Computed values

an optimally tuned hybrid (PBE-based) gives MgO [Fm-3m] a calculated excess of the least direct gap over the band gap, by the optimally tuned hybrid of 0.00 eV, a tuned share of exact exchange at short range of 34.4 % and a spread of the Wannier function that it's tuned on of 0.88 Å².

an optimally tuned hybrid (PBE-based, with a spin-orbit correction) predicts that KAu(SH)2 [C2] has a calculated excess of the least direct gap over the band gap, by the optimally tuned hybrid of 0.00 eV.

an optimally tuned hybrid (PBE-based, with a spin-orbit correction) gives Sr2ScIn3O8 [Pmn2_1] a calculated excess of the least direct gap over the band gap, by the optimally tuned hybrid of 0.11 eV.

an optimally tuned hybrid (PBE-based, with a spin-orbit correction) gives BiCd2As3Cl4 [Pm] a calculated excess of the least direct gap over the band gap, by the optimally tuned hybrid of 0.00 eV.

an optimally tuned hybrid (PBE-based, with a spin-orbit correction) predicts that rhombohedral Ba2BiTaO6 has a calculated excess of the least direct gap over the band gap, by the optimally tuned hybrid of 0.03 eV.

an optimally tuned hybrid (PBE-based, with a spin-orbit correction) predicts that Na2MgSnTe4 [I-42m] has a calculated excess of the least direct gap over the band gap, by the optimally tuned hybrid of 0.20 eV.

an optimally tuned hybrid (PBE-based, with a spin-orbit correction) gives chalcopyrite lithium gallium telluride a calculated excess of the least direct gap over the band gap, by the optimally tuned hybrid of 0.15 eV.

an optimally tuned hybrid (PBE-based, with a spin-orbit correction) predicts that Li2HfN2 [P-3m1] has a calculated excess of the least direct gap over the band gap, by the optimally tuned hybrid of 0.87 eV.

an optimally tuned hybrid (PBE-based, with a spin-orbit correction) predicts that InTe (indium monotelluride) [C2/m] has a calculated excess of the least direct gap over the band gap, by the optimally tuned hybrid of 0.37 eV.

an optimally tuned hybrid (PBE-based, with a spin-orbit correction) gives Hg2NbCl7 [Cc] a calculated excess of the least direct gap over the band gap, by the optimally tuned hybrid of 0.13 eV.

an optimally tuned hybrid (PBE-based, with a spin-orbit correction) gives PbCl2-type tin(II) chloride a calculated excess of the least direct gap over the band gap, by the optimally tuned hybrid of 0.26 eV.

an optimally tuned hybrid (PBE-based, with a spin-orbit correction) predicts that CdSbO2Br [P21/m] has a calculated excess of the least direct gap over the band gap, by the optimally tuned hybrid of 0.32 eV.